Simulation summary

1. MgMn4Se2Te3 [#119], magnetic moments reversed on every other (110) plane: HSE06 maximum atom-resolved spin moment 4.462 Bohr magnetons
2. MgErIr4 [F-43m]: HSE12s theoretical band gap 0.0 eV
3. Zr2CoGe2 [#12], under an applied pressure of 15 GPa: PBEsol electronic DOS in a window of about ±0.2 eV centered on the Fermi energy 0.544 states/eV per atom
4. Sc2TaNbO8 [#30], under an applied pressure of 4 GPa: HSE06 theoretical band gap 4.5 eV
5. C4H12P10S8 [#2]: PBEsol+D3(BJ) theoretical lowest direct band-gap energy E_dir 0.618 eV
6. Zn3CdHgSeTe4 [Pm], +1.5% uniaxial strain along [010]: Stillinger-Weber (force field) elastic strain energy 1.116 meV atom⁻¹, axial stress under uniaxial loading (tensile positive) 0.835 GPa
7. Eu3GaP3 [#64]: PBE+U maximum atom-resolved spin moment 6.730 Bohr magnetons
8. Mn2Co3Sn [P-3m1]: WC theoretical band gap 0.0 eV